AlGaPAs on SiGe3 at −1.2% strain, cation first by PBE (remark: positive if it keeps its carrier in the second material) -> valence band offset 1.13 eV, offset between the conduction band minima -0.0637 eV
GaIn3As4/Ga2AsSb (cation first, ε = +0.5% in Ga2AsSb) by r2SCAN (remark: positive if it keeps its carrier in the second material) -> valence band offset 0.371 eV, offset between the conduction band minima -0.272 eV
ZnSe/Ga3InAs4 (cation first, ε = +0% in Ga3InAs4) by HSE06 with PBE spin-orbit shift and PBE potential alignment (remark: positive if it keeps its carrier in the second material) -> valence band offset 1.15 eV, offset between the conduction band minima 0.188 eV